Computed values

1. Pd2BiTe3 (space group #164): DFT-LDA N(E) within ~0.4 eV of EF 0.505 states/eV per atom